Simulation summary

compound & case & method & remark & activation barrier from the adsorbed state [eV] \\
\hline
bare TiN(100) surface & reaction Ru(EtCp)(NC4H4) → C11H12NRu* + H* (by C-H scission, on the surface's metal atoms; Ru(EtCp)(NC4H4) = (ethylcyclopentadienyl)(pyrrolyl)ruthenium), cell footprint 1.16 nm² & r²SCAN+rVV10 & this method missed its lab check on barriers; a lower, reacted state exists; a structure isn't fully relaxed & 1.12 \\